{"compound": "bare non-crystalline InGaZnO₄", "system": "O atom (bonded to C, and to Zn of the surface) of intact adsorbed dicobalt hexacarbonyl tert-butylacetylene, areal coverage of 0.86 per square nanometer", "method": "HSE06 ΔSCF on r2SCAN+rVV10 geometries", "remark": "not checked against measurements; one small patch, and a learned potential made the glass", "core-level O 1s binding-energy shift (relative to O bonded to C in gaseous CCTBA) [eV]": 0.11}